DFT results

1. triclinic ordered Si0.5Sn0.5 in P1, neutral point defect V_Sn (site 4 of 4), silicon-rich, 32 atoms/cell: PBE (remark: doubtful: it includes the strain energy of another functional's geometry) E_form 0.3 eV
2. orthorhombic Zn5S3SeTe in Imm2, neutral point defect V_Zn (site 2 of 5), pure-element reservoirs, 30-atom supercell: r2SCAN E_form 2.3 eV
3. trigonal SnTiS2Se2 in P3m1, neutral point defect Sn_Ti, pure-element reservoirs, 24-atom supercell: MACE-MPA-0 (machine-learned potential) (remark: doubtful: it includes the strain energy of another functional's geometry) E_form 2.8 eV
4. tetradymite-type Sb2SeTe2, neutral point defect V_Sb, pure-element reservoirs, 35-atom supercell: PBE+D3(BJ) E_form 1.9 eV
5. rhombohedral CdLi2SiGe2 in R3m, neutral point defect V_Si, pure-element reservoirs, 24-atom supercell: PET-MAD-S 1.6 (machine-learned potential) E_form 0.5 eV
6. TiCoPd3Si10 in Cm, neutral Pd-on-Si antisite (site 9 of 10), 45-atom cell, from the pure elements: PBE E_form -1.2 eV
7. zinc-blende cadmium oxide, neutral point defect V_O, oxygen-rich, 32 atoms/cell: PBE+D3(BJ) (remark: doubtful: it includes the strain energy of another functional's geometry) E_form 2.1 eV
8. monoclinic ordered Ta1.5Nb0.5O5 in Pm, neutral point defect Nb_i, pure-element reservoirs, 28-atom supercell: LDA E_form 2.2 eV
9. monoclinic InSc2Y3N6 in P2/m, neutral point defect V_Y (site 1 of 2), pure-element reservoirs, 24-atom supercell: PET-OMat-S (machine-learned potential) E_form 8.6 eV
10. hexagonal rhenium diboride in P6_3/mmc, neutral point defect V_B, rhenium-rich, 54 atoms/cell: r2SCAN E_form 2.7 eV
11. C40 molybdenum disilicide, neutral point defect Li_i, silicon-rich, 27 atoms/cell: PBE E_form 4.5 eV
12. M'-type yttrium tantalate, neutral point defect V_Ta, pure-element reservoirs, 24-atom supercell: vdW-DF-C09 (remark: doubtful: it includes the strain energy of another functional's geometry) E_form 17.6 eV
13. WZ gallium arsenide, neutral point defect V_As, gallium-rich, 36 atoms/cell: PBE+D3(BJ) (remark: doubtful: it includes the strain energy of another functional's geometry) E_form 2.3 eV
14. stannite copper cadmium germanium selenide, neutral point defect V_Cd, pure-element reservoirs, 32-atom supercell: PET-OMat-S (machine-learned potential) E_form 1.5 eV
15. MnRh2O4 in Fd-3m, neutral Rh vacancy, 28-atom cell, from the pure elements: PBEsol E_form 0.2 eV
16. rock-salt tantalum carbide, neutral point defect V_Ta, carbon-rich, 32 atoms/cell: PBEsol E_form 3.2 eV
17. germanium, neutral point defect V_Ge, pure-element reservoirs, 32-atom supercell: PBEsol E_form 2.5 eV; vs experiment: Ge (Fd-3m): vacancy formation energy 2 eV (quenching)
18. rhombohedral ordered Sc0.6In0.4N in R-3m, neutral point defect V_N (site 3 of 3), pure-element reservoirs, 30-atom supercell: PBE E_form 3.8 eV
19. Mo2S3Se in Pmn21, neutral S vacancy (site 1 of 3), 24-atom cell, from the pure elements: rVV10 (remark: doubtful: it includes the strain energy of another functional's geometry) E_form 2.9 eV
20. Pt5S4Se6 in P1, neutral Pt vacancy (site 4 of 5), 30-atom cell, from the pure elements: optB88-vdW (remark: doubtful: it includes the strain energy of another functional's geometry) E_form 2.5 eV
21. trigonal ordered Cd0.5Zn0.5Te in P3m1, neutral point defect Cd_Zn, pure-element reservoirs, 36-atom supercell: MACE-MPA-0 (machine-learned potential) E_form -0.1 eV
22. trigonal PtHfSe4 in P-3m1, neutral point defect V_Pt, pure-element reservoirs, 24-atom supercell: SevenNet-l3i5 (machine-learned potential) (remark: doubtful: it includes the strain energy of another functional's geometry) E_form 2.2 eV
23. GaAlP2 in P3m1, neutral P vacancy (next to 3 Al and 1 Ga), 36-atom cell, from the pure elements: MACE-MPA-0 (machine-learned potential) E_form 3.3 eV
24. alpha-beryllium chloride, neutral point defect Be_i, beryllium-rich, 30 atoms/cell: MACE-MPA-0 (machine-learned potential) (remark: doubtful: it includes the strain energy of another functional's geometry) E_form 3.3 eV
25. CrPAs in C2/m, neutral P-on-As antisite, 36-atom cell, from the pure elements: rVV10 (remark: doubtful: it includes the strain energy of another functional's geometry) E_form -0.6 eV
26. FeI2 in P-3m1, neutral H interstitial, 24-atom cell, I-rich: optB88-vdW (remark: doubtful: it includes the strain energy of another functional's geometry) E_form 1.0 eV
27. FeSi-type AlPt, neutral point defect V_Al, platinum-rich, 32 atoms/cell: r2SCAN (remark: doubtful: it includes the strain energy of another functional's geometry) E_form 1.1 eV
28. MgZnSiO4 in Imma, neutral Si vacancy, 28-atom cell, from the pure elements: r2SCAN E_form 12.5 eV
29. cubic trinickel tetrasulfide in Fd-3m, neutral point defect S_i, sulfur-rich, 28 atoms/cell: SCAN (remark: doubtful: it includes the strain energy of another functional's geometry) E_form 2.5 eV
30. SiGe in Imm2, neutral Li interstitial, under +1.2% of biaxial strain in the (110) plane, 32-atom cell, Si-rich: PBEsol E_form 0.2 eV
31. zinc-blende scandium nitride in F-43m, neutral point defect Li_i, nitrogen-rich, 32 atoms/cell: PET-OMat-S (machine-learned potential) E_form -0.6 eV
32. tetragonal Ga3P2Sb in I-4m2, neutral point defect V_P, pure-element reservoirs, 30-atom supercell: LDA (remark: doubtful: it includes the strain energy of another functional's geometry) E_form 3.3 eV